Task: estimate the DFT-r2SCAN result for Bi3SnTi3La (Fmmm, #69).
Answer: heat of formation -0.6 eV per atom

Task: estimate the r2SCAN+rVV10 result for Th3SbO5 (P4/nmm, #129).
Answer: volume 17 A^3/atom